First-principles data

* W3Ge (No. 129), species: H2O O2: r2SCAN meta-GGA energy release (−ΔE) on reactive uptake of H2O 0.66 eV per molecule, first-step gravimetric H2O capacity 17.3 %, energy release (−ΔE) on reactive uptake of O2 6.31 eV per molecule, first-step gravimetric O2 capacity 15.4 %
* Zr16Cd5Ga5N8 (R3m), species: H2O: r2SCAN meta-GGA energy release (−ΔE) on reactive uptake of H2O 4.13 eV per molecule, first-step gravimetric H2O capacity 1.2 %